Computed values

C17H16N2 [P-1] was studied in r²SCAN+rVV10, where its hole effective mass along a direction 11° from [1−10] equals 4.9 m_0, its valence-band hole effective mass at an angle of 17° to the reciprocal axis c* equals 9.9 m_0 and its hole effective mass along a direction 12° from [110] equals 13 m_0.
Within r2SCAN meta-GGA, ZnIn2GeO6 [R3] is found to have an effective hole mass parallel to the ab plane of 2.7 m_0 and an effective hole mass along the crystallographic c axis of 3.4 m_0.
Within r²SCAN+U+rVV10, CrPdBr<sub>6</sub> [C2/m] is found to have a hole effective mass along a direction 3° from [10−1] of 0.64 m_0, a hole effective mass along a direction 6° from [101] of 3.4 m_0 and an effective mass of holes in the b direction of 5.1 m_0.
Within r²SCAN+rVV10, C<sub>7</sub>H<sub>15</sub>ClN<sub>2</sub>O<sub>4</sub> [P1] is found to have a hole effective mass along a direction 10° from [01−1] of 3.4 m_0, a hole band mass in a direction inclined at 13° to [100] of 6.4 m_0 and a hole effective mass along a direction 13° from [011] of 39 m_0.
TiLaKS<sub>4</sub> [P2<sub>1</sub>/m] was studied in r²SCAN+rVV10, where its effective mass of holes in the b direction equals 0.61 m_0, its hole effective mass along a direction 14° from [10−1] equals 2.1 m_0 and its hole effective mass along [101] equals 8.0 m_0.
Within r²SCAN+U, Li<sub>2</sub>CrVP<sub>4</sub>O<sub>14</sub> [P1] is found to have a hole band mass in a direction inclined at 2° to [100] of 5.0 m_0.
AgGa<sub>2</sub>O<sub>6</sub>P [C2/c] was studied in r2SCAN meta-GGA, where its effective mass of holes at 5° to the c-axis equals 4.1 m_0, its hole effective mass at 5° from the normal to the bc plane equals 9.4 m_0 and its effective mass of holes in the b direction equals 13 m_0.
Mg2SiO4 [P-3m1] was studied in r2SCAN meta-GGA, where its effective hole mass parallel to the ab plane equals 3.6 m_0 and its effective hole mass along the crystallographic c axis equals 8.2 m_0.
SnGa<sub>2</sub>CaO<sub>6</sub> [R3] was studied in r2SCAN meta-GGA, where its effective hole mass parallel to the ab plane equals 5.1 m_0 and its effective hole mass along the crystallographic c axis equals 9.7 m_0.
ZnH<sub>2</sub>Se<sub>2</sub>O<sub>6</sub> [P2<sub>1</sub>/c] was studied in r2SCAN meta-GGA, where its effective hole mass along the crystallographic c axis equals 2.6 m_0, its effective mass of holes in the b direction equals 7.4 m_0 and its effective mass of holes normal to the (100) plane equals 16 m_0.
C<sub>22</sub>H<sub>16</sub>Ag<sub>4</sub>N<sub>14</sub>O<sub>12</sub> [P-1] was studied in r²SCAN+rVV10, where its hole effective mass along a direction 29° from [1−1−1] equals 22 m_0 and its hole effective mass along a direction 23° from [101] equals 26 m_0.
Within r2SCAN meta-GGA, HfAg<sub>3</sub>F<sub>9</sub> [Cc] is found to have an effective mass of holes in the b direction of 5.8 m_0 and a hole band mass in a direction inclined at 8° to [100] of 20 m_0.
(NH4)2SO4 [Pnma] was studied in r²SCAN+rVV10, where its effective hole mass along the crystallographic c axis equals 26 m_0, its m<sub>h</sub>* along a equals 26 m_0 and its effective mass of holes in the b direction equals 32 m_0.
WMnCoO<sub>6</sub> [P-31c] was studied in r²SCAN+U, where its effective hole mass parallel to the ab plane equals 3.0 m_0 and its effective hole mass along the crystallographic c axis equals 2.2 m_0.
HgYCsSe<sub>3</sub> [Cmcm] was studied in r²SCAN+rVV10, where its m<sub>h</sub>* along a equals 0.29 m_0, its effective hole mass along the crystallographic c axis equals 1.3 m_0 and its effective mass of holes in the b direction equals 4.6 m_0.
Within r²SCAN+rVV10, Tl2GeIBrCl2 [I4mm] is found to have an effective hole mass parallel to the ab plane of 0.13 m_0 and an effective hole mass along the crystallographic c axis of 3.3 m_0.
Within r2SCAN meta-GGA, Rb3Nd2YO6 [C2/m] is found to have a hole band mass in a direction inclined at 16° to [100] of 2.5 m_0, an effective mass of holes in the b direction of 4.0 m_0 and a valence-band hole effective mass at an angle of 16° to the reciprocal axis c* of 6.0 m_0.
KCd<sub>3</sub>Cl<sub>7</sub>·4H<sub>2</sub>O [P2<sub>1</sub>/m] was studied in r²SCAN+rVV10, where its effective mass of holes in the b direction equals 1.5 m_0, its valence-band hole effective mass at an angle of 13° to the reciprocal axis c* equals 5.0 m_0 and its hole band mass in a direction inclined at 13° to [100] equals 42 m_0.
Within r²SCAN+U, MoFr<sub>3</sub>F<sub>8</sub> [I-42m] is found to have an effective hole mass parallel to the ab plane of 15 m_0.
Within r²SCAN+rVV10, TlGa2UBr8 [P2/m] is found to have an effective mass of holes in the b direction of 1.1 m_0, a hole band mass in a direction inclined at 14° to [100] of 1.3 m_0 and a valence-band hole effective mass at an angle of 14° to the reciprocal axis c* of 1.4 m_0.
Within r²SCAN+rVV10, PbSr<sub>4</sub>Se<sub>5</sub> [I4/m] is found to have an effective hole mass parallel to the ab plane of 13 m_0 and an effective hole mass along the crystallographic c axis of 0.14 m_0.
MgBa<sub>2</sub>Sb<sub>2</sub> [Cmc2<sub>1</sub>] was studied in r²SCAN+rVV10, where its m<sub>h</sub>* along a equals 0.34 m_0, its effective mass of holes in the b direction equals 0.85 m_0 and its effective hole mass along the crystallographic c axis equals 1.1 m_0.
Within r2SCAN meta-GGA, Ca3PdAs2 [Pnma] is found to have an effective mass of holes in the b direction of 0.18 m_0, a m<sub>h</sub>* along a of 2.7 m_0 and an effective hole mass along the crystallographic c axis of 11 m_0.
Within r2SCAN meta-GGA, Zn<sub>4</sub>LiP<sub>3</sub> [R-3m] is found to have an effective hole mass parallel to the ab plane of 0.43 m_0 and an effective hole mass along the crystallographic c axis of 1.4 m_0.